First-principles data

r2SCAN meta-GGA run on orthorhombic intermetallic WNi2 (110) (Immm, orthorhombic) (remark: on (110), next to W) finished: DFT-r2SCAN reaction barrier for H2 dissociation from the adsorbed molecular precursor = 0.09 eV, transition-state energy ETS for dissociative adsorption of H2 (r²SCAN) = -0.36 eV
r2SCAN meta-GGA run on tetragonal Gd4SiS3 (100) (I4/mmm, tetragonal) (remark: on (100), next to Gd and Si) finished: DFT-r2SCAN reaction barrier for H2 dissociation from the adsorbed molecular precursor = 0.63 eV, kinetic barrier to dissociative adsorption of H2 gas with the r2SCAN meta-GGA = 0.434 eV, r2SCAN energy of H2 fragments coadsorbed on neighboring sites = 0.24 eV, transition-state energy ETS for dissociative adsorption of H2 (r²SCAN) = 0.43 eV
r2SCAN meta-GGA run on tetragonal niobium oxide Nb4O5 (201) (P4_2/nmc, tetragonal) (remark: on (201), next to Nb) finished: DFT-r2SCAN reaction barrier for H2 dissociation from the adsorbed molecular precursor = 0.25 eV, r2SCAN energy of H2 fragments coadsorbed on neighboring sites = -0.67 eV, transition-state energy ETS for dissociative adsorption of H2 (r²SCAN) = -0.11 eV
r2SCAN meta-GGA run on tetragonal scandium bismuth telluride Sc5Bi4Te (001) (I4/m, tetragonal) (remark: on (001), next to Bi and Sc) finished: DFT-r2SCAN reaction barrier for H2 dissociation from the adsorbed molecular precursor = 1.56 eV, kinetic barrier to dissociative adsorption of H2 gas with the r2SCAN meta-GGA = 1.368 eV, transition-state energy ETS for dissociative adsorption of H2 (r²SCAN) = 1.37 eV
r2SCAN meta-GGA run on Lu2Mn12P7 (P-6), (10-10) surface (remark: on the Mn2P side of (10−10), next to Mn) finished: DFT-r2SCAN reaction barrier for H2 dissociation from the adsorbed molecular precursor = 0.00 eV, r2SCAN energy of H2 fragments coadsorbed on neighboring sites = -1.38 eV, transition-state energy ETS for dissociative adsorption of H2 (r²SCAN) = -0.29 eV
r2SCAN meta-GGA run on orthorhombic tantalum niobium carbide Ta3NbC4 (201) (Cmmm, orthorhombic) (remark: on (201), next to C and Ta) finished: DFT-r2SCAN reaction barrier for H2 dissociation from the adsorbed molecular precursor = 0.66 eV, kinetic barrier to dissociative adsorption of H2 gas with the r2SCAN meta-GGA = 0.55 eV, r2SCAN energy of H2 fragments coadsorbed on neighboring sites = 0.37 eV, transition-state energy ETS for dissociative adsorption of H2 (r²SCAN) = 0.55 eV
r2SCAN meta-GGA run on monoclinic ZnCu2GeTe3S (010) (Cm, monoclinic) (remark: on (010), next to Cu) finished: DFT-r2SCAN reaction barrier for H2 dissociation from the adsorbed molecular precursor = 0.80 eV, kinetic barrier to dissociative adsorption of H2 gas with the r2SCAN meta-GGA = 0.724 eV, transition-state energy ETS for dissociative adsorption of H2 (r²SCAN) = 0.72 eV
r2SCAN meta-GGA run on tetragonal intermetallic LaPt2Zn4 (100) (P4_2/mnm, tetragonal) (remark: on (100), next to La, Pt and Zn) finished: DFT-r2SCAN reaction barrier for H2 dissociation from the adsorbed molecular precursor = 0.57 eV, kinetic barrier to dissociative adsorption of H2 gas with the r2SCAN meta-GGA = 0.485 eV, r2SCAN energy of H2 fragments coadsorbed on neighboring sites = -0.44 eV, transition-state energy ETS for dissociative adsorption of H2 (r²SCAN) = 0.49 eV
r2SCAN meta-GGA run on Sc6Ga2O (Fm-3m), (100) surface (remark: on the Sc4O side of (100), next to Sc) finished: DFT-r2SCAN reaction barrier for H2 dissociation from the adsorbed molecular precursor = 0.05 eV, r2SCAN energy of H2 fragments coadsorbed on neighboring sites = -2.04 eV, transition-state energy ETS for dissociative adsorption of H2 (r²SCAN) = -0.14 eV
r2SCAN meta-GGA run on tetragonal intermetallic SrMg4In8 (100) (I4/mmm, tetragonal) (remark: on the SrIn4 side of (100), next to In and Sr) finished: DFT-r2SCAN reaction barrier for H2 dissociation from the adsorbed molecular precursor = 1.02 eV, kinetic barrier to dissociative adsorption of H2 gas with the r2SCAN meta-GGA = 0.931 eV, r2SCAN energy of H2 fragments coadsorbed on neighboring sites = 0.74 eV, transition-state energy ETS for dissociative adsorption of H2 (r²SCAN) = 0.93 eV
r2SCAN meta-GGA run on chalcopyrite AlGaN2 (110) (remark: on (110), nearest to Al and N) finished: DFT-r2SCAN reaction barrier for H2 dissociation from the adsorbed molecular precursor = 0.17 eV, transition-state energy ETS for dissociative adsorption of H2 (r²SCAN) = -0.03 eV
r2SCAN meta-GGA run on orthorhombic manganese cobalt boride MnCoB3 (131) (Cmcm, orthorhombic) (remark: on (131), next to Co) finished: DFT-r2SCAN reaction barrier for H2 dissociation from the adsorbed molecular precursor = 0.16 eV, transition-state energy ETS for dissociative adsorption of H2 (r²SCAN) = -0.23 eV
r2SCAN meta-GGA run on tetragonal titanium niobium germanide Ti2NbGe2 (211) (P4/mbm, tetragonal) (remark: on (211), next to Nb and Ti) finished: DFT-r2SCAN reaction barrier for H2 dissociation from the adsorbed molecular precursor = 0.00 eV, r2SCAN energy of H2 fragments coadsorbed on neighboring sites = -1.43 eV, transition-state energy ETS for dissociative adsorption of H2 (r²SCAN) = -0.48 eV
r2SCAN meta-GGA run on tetragonal yttrium tantalum nitride Y4TaN5 (001) (I4, tetragonal) (remark: on the Y4TaN4 side of (001), next to N and Y) finished: DFT-r2SCAN reaction barrier for H2 dissociation from the adsorbed molecular precursor = 0.34 eV, kinetic barrier to dissociative adsorption of H2 gas with the r2SCAN meta-GGA = 0.216 eV, r2SCAN energy of H2 fragments coadsorbed on neighboring sites = -0.30 eV, transition-state energy ETS for dissociative adsorption of H2 (r²SCAN) = 0.22 eV
r2SCAN meta-GGA run on cubic intermetallic CeIn3 (111) (Pm-3m, cubic) (remark: on (111), next to Ce and In) finished: DFT-r2SCAN reaction barrier for H2 dissociation from the adsorbed molecular precursor = 0.44 eV, kinetic barrier to dissociative adsorption of H2 gas with the r2SCAN meta-GGA = 0.001 eV, r2SCAN energy of H2 fragments coadsorbed on neighboring sites = -0.40 eV, transition-state energy ETS for dissociative adsorption of H2 (r²SCAN) = 0.00 eV
r2SCAN meta-GGA run on monoclinic intermetallic Zr4Cu2In5 (10-1) (P2/m, monoclinic) (remark: on (10−1), next to Zr) finished: DFT-r2SCAN reaction barrier for H2 dissociation from the adsorbed molecular precursor = 0.25 eV, transition-state energy ETS for dissociative adsorption of H2 (r²SCAN) = -0.15 eV